Simulation summary

crystal  case  method  remark  BE(Ru 3d5/2) relative to the Fermi edge with single-line experimental calibration [eV]  Ru 3d5/2 BE shift from the substrate signal [eV]
Ru(0001) with a quarter monolayer of atomic oxygen adsorbed at hcp hollows in a (2×2) arrangement  surface Ru atom (bonded to O and 9 Ru, and to Cl of the adsorbate; 1.1 Å below the adsorbate-free surface's top heavy atom; one of 2 alike) beside intact adsorbed MoCl5, adsorbate coverage of 0.99 per nm²  RPBE ΔSCF on r²SCAN+rVV10 geometries  its lab check passed, but had no case like this; at best metastable, as a reacted form is lower  280.15  0.15